First-principles data

formula, case, theory, remark, ¹¹⁵In C_Q [MHz]
amorphous InGaZnO4 of low density (5.53 g/cm³), "In atom (bonded to 4 O; to 5 O without the defect; 3.48 Å from the defect) at interstitial H (charge +1; as a hydroxyl; nearest metals Zn at 2.6 Å, In at 2.7 Å, In at 2.8 Å, Ga at 3.2 Å and Ga at 3.2 Å)", LAK on r2SCAN geometries, "such values missed their lab check, which had only other elements; a learned potential made the glass; includes a lasting rearrangement of the glass", -273
amorphous In2O3 (a-In2O3), "In atom (bonded to 5 O and 1 H; to 6 O without the defect; 1.92 Å from the defect) at an O vacancy holding one H (charge -1; as H on metal; the missing O was bonded to 3 In; nearest metals In at 1.8 Å, In at 1.9 Å, In at 2.2 Å, In at 3.5 Å and In at 3.5 Å)", HSE06 on r2SCAN geometries, "such values missed their lab check, which had only other elements; a learned potential made the glass; it may ionize in a larger cell; metals trap two of the electrons, and in HSE06 such forms are almost never as stable as charge +1", -149